Simulation summary

Compound & Space group & System & Functional & Remark & Result \\
\hline
amorphous Ga2O3 & - & Ga atom (bonded to 5 O; 3.87 Å from the defect) at an O vacancy (charge 0; the missing O was bonded to 3 Ga; nearest metals Ga at 1.4 Å, Ga at 1.5 Å, Ga at 2.8 Å, Ga at 3.2 Å and Ga at 3.3 Å) & HSE06 on r2SCAN geometries & such values missed their lab check; a learned potential made the glass & C_Q (e²qQ/h) of ⁷¹Ga 11.0 MHz \\
fluorinated anatase TiO$_2$(101) with an F coverage of 10.3 nm⁻² & - & reaction Ti* + 4 F* + 4 HI(g) → Ti vacancy + TiI4(g) + 4 HF(g) at a top Ti atom (originally bonded to 4 O and 2 F), 1.16 nm² slab cell & rev-vdW-DF2//r2SCAN+rVV10 & r2SCAN+rVV10 missed its lab check on which materials etch & overall reaction energy, normalised to the number of atoms removed 4.07 eV \\
diffusion of the interstitial F along the Σ11 (113)[1-10] symmetric tilt grain boundary in fluorite NiSi2 & - & - & RPBE & not checked against measurements; some host atoms leave their sites in the lowest form & ΔE$_m$ ([1$\bar{1}$0]) 1.66 eV; ΔE$_m$ ([33$\bar{2}$]) 2.02 eV; minimum migration barrier over directions, relative to the bulk value 0.76 eV; migration barrier in the easiest direction minus the bulk's, plus the segregation energy -1.48 eV \\
Y$_2$O$_3$ glass & - & reaction Y-O + HBr → Y-Br + H-O of one molecule with one Y-O bond, one typical site with d(Y–O) = 2.45 Å, CN(attacked Y) = 7 O, CN(leaving O) = 4 Y, ∠Y–O–Y = 88°, 91° and 141° to this bond & PBE0-D3(BJ) on r2SCAN+rVV10 geometries & a learned potential made the glass & calculated band gap at Γ of the host cell before the molecule is added 5.98 eV \\
hexagonal lanthana & - & Ge$_{\mathrm{La}}$-N$_{\mathrm{O}}$ complex, charge 0, on the O site with 4 La at 2.37 to 2.45 Å, atom: Ge with 1 N at 1.80 Å and 3 O at 1.81 to 1.87 Å, part of the defect & HSE06 ΔSCF on r2SCAN geometries & such values missed their lab check & Ge 2p core-level shift with respect to Ge_La in the +1 charge state -0.79 eV \\
Ge & Fd-3m & ordered alloy with P on 1 of 16 Ge sites, neutral Ge15P cell of symmetry F-43m, in shear on (111) along [11-2], other stresses relaxed & GGA-PBEsol & - & true shear stress at a shear strain of 1.4% 0.33 GPa; true shear stress at a shear strain of 3.5% 0.79 GPa; true shear stress at a shear strain of 7% 1.46 GPa; true shear stress at a shear strain of 10.5% 2.16 GPa; true shear stress at a shear strain of 14% 2.80 GPa; true shear stress at a shear strain of 17.5% 3.35 GPa \\
stibnite antimony sulfide & Pnma, No. 62 & point defect Re$_{\mathrm{Sb}}$, Wyckoff 4c, CN = 6 (S), d$_{avg}$ = 2.84 Å & HSE & this charge state isn't settled & minimum Re–S interatomic distance in charge state +5 2.14 angstrom; Δr(Re) from the lattice site, q = +5 0.37 angstrom; minimum Re–S interatomic distance in charge state +3 2.38 angstrom; Δr(Re) from the lattice site, q = +3 0.33 angstrom; minimum Re–S interatomic distance in charge state +1 2.25 angstrom; Δr(Re) from the lattice site, q = +1 0.47 angstrom \\
titanium silicon carbide & P6$_3$/mmc, No. 194 & vacancy-mediated Sb diffusion, replacing silicon, with a silicon-site vacancy as its partner & optB86b-vdW on r2SCAN geometries & the same calculation in r2SCAN missed its lab check & activation energy of diffusion at a fixed vacancy concentration 0.67 eV \\
aqueous-phase rupture of the Ge–O linkage in Ge(OH)$_3$-OSiH$_3$, a cluster mimicking the oxide on SiGe, by HF in the presence of H$_3$O⁺ & - & 3 additional explicit water molecules, 1 M preassociated etchant, associative pathway & DLPNO-CCSD(T)/CBS//B3LYP-D4 plus ωB97M-V/SMD solvation & this method missed its lab check & ΔG of the reactant complex vs. separated reactants (25 °C) 26.5 kJ mol⁻¹ \\
H diffusion into the Ru(0001) surface & - & H coverage 10.5 nm⁻² (6 per cell), least strongly bound atom, lowest-energy subsurface site at depth ≤ 2.15 Å → lowest-energy site at depth 2.15–4.3 Å, others stay on the surface & BEEF-vdW on rescaled rev-vdW-DF2 geometries & not checked against measurements; not the effective barrier, as the route passes a lower minimum that would trap the atom & transition-state energy relative to the initial state, excluding zero-point energy 0.66 eV \\
bixbyite indium(III) oxide & Ia$\bar{3}$, No. 206 & N$_{\mathrm{O}}$-V$_{\mathrm{In}}$ complex, charge 0, spin 1, on the In site with 6 O at a mean 2.19 Å, about C1 symmetry, nucleus: O with 4 In at 2.17 to 2.22 Å, 2.91 Å from the atom with the most spin & PBEsol on HSE06 geometries & the sign means little, as η is near 1 & e²qQ/h for ¹⁷O -0.92 MHz \\
bare tetragonal W$_2$N(001), of the β-Mo$_2$N type & - & ordered monolayer of the amine C12H27N (R-NH2 → RNH2*, R = dodecyl), 3.64 molecules/nm², 2 per cell & BEEF-vdW on rev-vdW-DF2 geometries & not checked against measurements; the uncoated surface has a lower, rebuilt form & reaction energy per molecule relative to the uncoated surface and gas-phase molecules (negative = favorable) -1.74 eV \\